{"compound": "PtPd₃Ga₄", "space_group": "#146", "method": "DFT (PBEsol)", "electronic DOS in a window of about ±0.4 eV centered on the Fermi energy [states/eV per atom]": 0.259}
{"compound": "YScAg₄", "space_group": "#65", "system": "neutral Sc_Ag (next to 5 Ag, 3 Sc and 2 Y), 36-atom cell", "method": "r2SCAN meta-GGA", "electronic DOS in a window of about ±0.4 eV centered on the Fermi energy [states/eV per atom]": 0.500}
{"compound": "Hf₃S₄Te₂", "space_group": "#156", "system": "neutral V_Hf (site 2 of 3), 36-atom cell", "method": "rVV10", "remark": "doubtful: the cell, or its vacuum, may be too small for this result", "electronic DOS in a window of about ±0.4 eV centered on the Fermi energy [states/eV per atom]": 0.239}
{"compound": "ordered Pt₃Ge₁.₅Si₀.₅", "space_group": "#12", "system": "neutral V_Pt (next to 3 Ge, 4 Pt and 2 Si), 30-atom cell", "method": "r2SCAN meta-GGA", "electronic DOS in a window of about ±0.4 eV centered on the Fermi energy [states/eV per atom]": 0.335}
{"compound": "Hf₂Ni₃CuAl₂", "space_group": "#156", "system": "Fe_Ni (next to 3 Al, 1 Cu, 4 Hf and 3 Ni), 8.33% Fe", "method": "optB88-vdW", "electronic DOS in a window of about ±0.4 eV centered on the Fermi energy [states/eV per atom]": 0.580}
{"compound": "TiPt4Se5Te5", "space_group": "P3m1", "system": "neutral Ti interstitial, 45-atom cell", "method": "rVV10", "electronic DOS in a window of about ±0.4 eV centered on the Fermi energy [states/eV per atom]": 0.495, "DOS spin polarization near EF [%]": 8.46, "total magnetization of the cell [μ_B]": 1.499, "maximum site-projected spin moment [μ_B]": 0.439}
{"compound": "Zr₅AlSn₃", "space_group": "#193", "system": "Pb_Al, 1 in 4", "method": "r2SCAN+SOC", "electronic DOS in a window of about ±0.4 eV centered on the Fermi energy [states/eV per atom]": 0.603}
{"compound": "L12 PtCu₃", "system": "Al_Cu, 1 in 24", "method": "r2SCAN+SOC", "electronic DOS in a window of about ±0.4 eV centered on the Fermi energy [states/eV per atom]": 0.345}